DFT results

Calculations on ferroelectric orthorhombic (Pca2_1) ZrO<sub>2</sub>(001) sandwiched between WSi<sub>2</sub>(110) electrodes under short-circuit conditions (8 cation planes thick, tetragonal WSi2 strained to fit the film, abrupt single-domain model, polarization counted from cubic fluorite, at the interface that the polarization points away from) with r2SCAN+rVV10 (remark: not checked against measurements; the electrode is strained by up to 7.2%) yield an interplanar distance from the film's interfacial cation layer to the nearest electrode plane of 3.26 angstrom, a rumpling of the electrode's first atomic plane of 1.22 angstrom, a Bader charge per unit area of the electrode half nearer the interface of 3.90 e/nm², an average Bader charge per O atom in the film's outermost O layer of -1.43 e and a maximum protrusion of film oxygen beyond the film's outermost cations of 1.48 angstrom.